First-principles data

| crystal | symmetry | system | functional | result |
|---|---|---|---|---|
| TaTcIrAl | P4/nmm | - | MS1 | volume 14.7 Å³/atom |
| Ru3Ni | Pmm2 | - | MACE-MPA-0 (machine-learned potential) | lowest optical phonon at the zone centre (negative if imaginary) 110.4 cm⁻¹ |
| MgGeO3 | R3 | under biaxial strain of -2.4% in the (0001) plane | rigid-ion Morse (force field) | energy relative to the unstrained cell 16.29 meV/atom; mean in-plane stress, positive in tension -11.60 GPa |
| BeCuGaSe3 | Cc | under biaxial strain of +0.5% in the (001) plane | PBE0 | calculated band gap 2.74 eV |
| CuAu5 | C2/m | - | DFT (PBEsol) | formation energy -0.01 eV/atom |
| BaCa3Se4 | Cmmm | - | DFT (PBEsol) | bulk modulus 48 GPa |
| Hf7AlC2N2 | Pmm2 | +3% biaxial strain in the (001) plane | PET-OMAD-S (machine-learned potential) | energy relative to the unstrained cell 31.94 meV/atom; mean in-plane stress, positive in tension 10.81 GPa |
| ZrVSe4 | P2/m | - | vdW-DF-C09 | calculated band gap 0.00 eV |